Calculated properties

Task: estimate the DFT (PBE) result for the (11-20) surface of HfZrN2 (P-6m2) (6.3 Å film) (remark: doubtful: it includes the strain energy of another functional's geometry).
Answer: surface formation energy 2.47 J/m²

Task: estimate the MACE-MPA-0 (machine-learned potential) result for the (100) surface of WMoSi4 (C2/m) (11.8 Å film).
Answer: surface formation energy 2.24 J/m²

Task: estimate the WC result for the (11-20) surface of SrAlSi (P-6m2) (8.5 Å film) (remark: doubtful: it includes the strain energy of another functional's geometry).
Answer: surface formation energy 1.01 J/m²

Q: What does r2SCAN meta-GGA give for the (11-20) face of lithium zinc antimonide (LiZnSb) (P63mc) (d_slab = 8.7 Å) (remark: doubtful: it includes the strain energy of another functional's geometry)?
A: The surface formation energy is 0.52 J/m².

Q: What does r2SCAN meta-GGA give for the (110) surface of chalcopyrite CuGaSe2 (I-42d) (3.9 Å film)?
A: The surface formation energy is 0.36 J/m².

Q: What does PET-OMat-S+D3(BJ) (machine-learned potential) give for the (010) face of Mg2Zn4S3Te3 (Cm) (d_slab = 18.5 Å)?
A: The surface formation energy is 0.29 J/m².

Task: estimate the DFT (PBE) result for the (100) face of HfPtGe2 (Pmn21) (d_slab = 7.6 Å) (remark: doubtful: it includes the strain energy of another functional's geometry).
Answer: surface formation energy 1.30 J/m²

Q: What does PET-MAD-S 1.6 (machine-learned potential) give for the (001) surface of Nb2W (Fmmm) (20.6 Å film)?
A: The surface formation energy is 2.14 J/m².

Task: estimate the DFT (PBEsol) result for the (100) face of CoCu4 (C2/m) (d_slab = 3.6 Å).
Answer: surface formation energy 2.05 J/m²

Q: What does DFT (PBE) give for the (10-10) surface of wurtzite GaAs (P63mc) (13.9 Å film) (remark: doubtful: it includes the strain energy of another functional's geometry)?
A: The surface formation energy is 0.50 J/m².
Experimentally, GaAs (F-43m) has a surface energy of 0.76 J/m² (single crystal, (110) face, double cantilever beam).

Task: estimate the DFT (PBE) result for the (001) surface of CoAl2 (I4/mmm) (4.1 Å film).
Answer: surface formation energy 1.55 J/m²

Q: What does Stillinger-Weber (force field) give for the (11-20) face of CdHgSSe (R3m) (d_slab = 8.6 Å)?
A: The surface formation energy is 0.70 J/m².

Task: estimate the DFT (PBE) result for the (001) face of rutile-type iridium oxide (d_slab = 7.9 Å) (remark: doubtful: it includes the strain energy of another functional's geometry).
Answer: surface formation energy 2.48 J/m²

Task: estimate the PW91 result for the (110) surface of Rb2KCrF6 (Fm-3m) (6.3 Å film) (remark: doubtful: it includes the strain energy of another functional's geometry).
Answer: surface formation energy 0.37 J/m²

Q: What does rigid-ion Morse (force field) give for the (010) surface of TiSiO4 (Cmmm) (15.7 Å film)?
A: The surface formation energy is 1.72 J/m².

Q: What does r²SCAN+D3(BJ) give for the (0001) face of β-silicon nitride (P63/m) (d_slab = 4.4 Å)?
A: The surface formation energy is 3.39 J/m².
Measurements on Si3N4 (phase not stated) find a mean surface energy of 1.8 J/m² (clean powder surface).